{"formula": "tetragonal TiAl3", "sg": "I4/mmm", "case": "helium interstitial (He_i), in equilibrium with helium at 1 bar, assuming no compound precipitates", "xc": "r²SCAN+rVV10 on rescaled r²SCAN geometries", "remark": "not checked against measurements", "base-10 logarithm of the solid solubility of helium at 100 °C in atoms per matrix atom": -54.3, "base-10 logarithm of the solid solubility of helium at 400 °C in atoms per matrix atom": -33.1, "base-10 logarithm of the solid solubility of helium at 800 °C in atoms per matrix atom": -23.2}